DFT results

Calculations on the reaction Si-C + NH3 → Si-NH2 + H-C of one molecule with one Si-C bond in amorphous SiCN:H dielectric whose H atomic fraction is 39% (represented by Si36N22C28H54) (one representative site, d(Si–C) = 1.9 Å, attacked Si bound to 1 N + 3 C, leaving C to 1 H + 3 Si, ∠Si–C–X = 104°, 110°, 121°) with r2SCAN on r2SCAN+rVV10 geometries (remark: not checked against measurements; the glass is a bond-switching model) yield an energy of the molecule beside the bond before it reacts (relative to the free gas and the empty glass) of 0.39 eV.
With rev-vdW-DF2 on r2SCAN+rVV10 geometries, we obtain for the reaction Si-O + H2O → Si-OH + H-O of one molecule with one Si-O bond in porous OSG low-k dielectric (SiCOH) with Si:CH3 = 3:2 (represented by Si27C18O45H54) (attack on the Si of an SiO4 unit at one 1.61 Å bond chosen for a low saddle point, leaving O shared by 2 Si with a bridging angle of 133°) (remark: not checked against measurements; the glass is a bond-switching model) an energy of the molecule beside the bond before it reacts (relative to the free gas and the empty glass) of -0.38 eV.
Calculations on the reaction Si-O + HCl → Si-Cl + H-O of one molecule with one Si-O bond in P-doped amorphous SiO2 (PSG) with eight Si atoms for every P atom (simulation cell Si32P4O74) (attack on the Si of an SiO4 unit at one 1.63 Å bond chosen for a low saddle point, leaving O shared by 2 Si with a bridging angle of 137°) with PBE0-D3(BJ) on r2SCAN+rVV10 geometries (remark: not checked against measurements; the glass is a bond-switching model) yield an energy of the molecule beside the bond before it reacts (relative to the free gas and the empty glass) of -0.41 eV.
With r2SCAN+rVV10, we obtain for the reaction Si-O + H2O → Si-OH + H-O of one molecule with one Si-O bond in amorphous Si4O5N2 (at one 1.67 Å bond picked for a low product, with the attacked Si bonded to 3 O and 1 N, and the leaving O to 2 Si at an angle of 91° to the bond) (remark: not checked against measurements; a learned potential made the glass) an energy of the molecule beside the bond before it reacts (relative to the free gas and the empty glass) of -0.70 eV.
With r2SCAN on r2SCAN+rVV10 geometries, we obtain for the reaction B-N + H2O → B-OH + H-N of one molecule with one B-N bond in amorphous SiBCN containing 8 atomic percent hydrogen (modeled as Si28B24N54C8H10) (one site selected for a low TS, d(B–N) = 1.46 Å, neighbors: 2 N + 1 C (attacked B), 1 B + 2 Si (leaving N), angles to the bond at N = 109°, 114°) (remark: not checked against measurements; the glass is a bond-switching model; this glass's gap and easiest reactions may be those of defects) an energy of the molecule beside the bond before it reacts (relative to the free gas and the empty glass) of -0.55 eV.
Calculations on the reaction Si-O + H2O → Si-OH + H-O of one molecule with one Si-O bond in amorphous fluorinated silicon oxide (SiOF) with 7 at.% fluorine (simulation cell Si36F8O68) (a single typical 1.62 Å bond between the attacked Si (bound to 4 O) and the leaving O (bound to 2 Si, bond angle 135°)) with PBE0-D3(BJ) on r2SCAN+rVV10 geometries (remark: not checked against measurements; the glass is a bond-switching model) yield an energy of the molecule beside the bond before it reacts (relative to the free gas and the empty glass) of -0.39 eV.
Calculations on the reaction Si-O + HCl → Si-Cl + H-O of one molecule with one Si-O bond in OSG (SiCOH) with one methyl group per Si atom (modeled as Si22C22O33H66) (at one 1.64 Å bond picked for a low transition state, with the attacked Si bonded to O at 1.61, O at 1.64, O at 1.64 and C at 1.84 Å, and the leaving O to 2 Si at an angle of 127° to the bond) with r2SCAN+rVV10 (remark: not checked against measurements; the glass is a bond-switching model) yield an energy of the molecule beside the bond before it reacts (relative to the free gas and the empty glass) of -0.49 eV.
With PBE0-D3(BJ) on r2SCAN+rVV10 geometries, we obtain for the reaction Si-Si + HF → Si-F + H-Si of one molecule with one Si-Si bond in a-SiC:H with 42 at.% H (modeled as Si40C44H60) (at one 2.49 Å bond picked for a low product, with the attacked Si bonded to 1 H, 2 C and 1 Si, and the leaving Si to 3 C and 1 Si at angles of 98°, 107° and 135° to the bond) (remark: not checked against measurements; the glass is a bond-switching model) an energy of the molecule beside the bond before it reacts (relative to the free gas and the empty glass) of -0.24 eV.